DFT (r2SCAN) gives TiCrO4 [Pmn21] (+2.25% shear strain between [010] and [001]) a calculated E_gap of 0.0 eV.

rev-vdW-DF2 gives HfSnS2Se2 [P3m1] a ΔH_f of -0.9 eV/atom.